Within r2SCAN on HSE06 geometries, Ir<sub>i</sub> in alpha-alumina (R-3c) (charge +2, spin 1/2, about Ci symmetry, nucleus: Ir with 6 O at 2.03 to 2.22 Å and 2 Al at 2.29 Å, part of the defect and with the most spin) is found to have a spin density integrated over the atom's Voronoi cell of 0.649 electrons.
Within r2SCAN+rVV10, one N2 molecule in Ga<sub>2</sub>O<sub>3</sub> in the amorphous state (at one cell's bottleneck, in a ring of 6 Ga and 6 O atoms, centred 1.78 Å from the nearest atom of the undisturbed glass, closest contact N to O 2.30 Å) (remark: a learned potential made the glass; bonds of the glass change; for the intact gas, which may also react with the glass; one of the path's saddles is unconfirmed, so the barrier may be too low; a lower path may be missing) is found to have a jump length across the barrier of 3.5 angstrom, a largest net host-atom displacement for the hop across the barrier of 0.9 angstrom, a barrier height of that single hop above the higher of its two minima, at coarser numerical settings of 0.58 eV and a diffusion barrier of that individual hop from its more stable site, with coarser settings of 0.66 eV.